rhombohedral AlN$_5$Sc$_2$Y$_2$ [R3m], -2% strain applied along the [1$\bar{1}$00] axis by HSE06 hybrid DFT => mean ε$_{trans}$ 0.529 %
hexagonal titanium monoarsenide [P6$_3$/mmc], +4.5% strain applied along the [11$\bar{2}$0] axis by r2SCAN meta-GGA => mean ε$_{trans}$ -1.184 %
alpha-tungsten monocarbide, +2.4% strain applied along the [0001] axis by r2SCAN meta-GGA => mean ε$_{trans}$ -0.401 %
rhombohedral AlInMgO$_4$ [R3m], +1% strain applied along the [0001] axis by r2SCAN meta-GGA => mean ε$_{trans}$ -0.288 %
Pb2CdSnSe4 [R3m], -1.6% uniaxial strain along [0001] by HSE06 hybrid DFT => mean ε$_{trans}$ 0.535 %
Al2PSb [P3m1], +3% uniaxial strain along [11-20] by r2SCAN meta-GGA => mean ε$_{trans}$ -0.711 %
Mg2HfZr7Zn2 [I4mm], +1% uniaxial strain along [001] by r2SCAN meta-GGA => mean ε$_{trans}$ -0.402 %
Mg2Zn2SSe3 [P3m1], -1% uniaxial strain along [11-20] by r2SCAN meta-GGA => mean ε$_{trans}$ 0.306 %
GeSiC2 [R3m], -1% uniaxial strain along [0001] by r2SCAN meta-GGA => mean ε$_{trans}$ 0.081 %
hexagonal CuHfSn [P6$_3$mc], -2% strain applied along the [1$\bar{1}$00] axis by r2SCAN meta-GGA => mean ε$_{trans}$ 0.624 %
WZ indium monophosphide, -1.6% strain applied along the [11$\bar{2}$0] axis by HSE06 hybrid DFT => mean ε$_{trans}$ 0.422 %
hexagonal CsSe$_4$TlY$_2$ [P$\bar{6}$m2], -0.5% strain applied along the [0001] axis by r2SCAN meta-GGA => mean ε$_{trans}$ 0.127 %